Ag2ZnSnS4 (I-4) was studied in r²SCAN, where its energy of formation equals -0.5 eV/atom.